DFT results

[SOGGA11] B2PAs (P-4m2, No. 115), at a pressure of 16 GPa (remark: doubtful): static k value = 10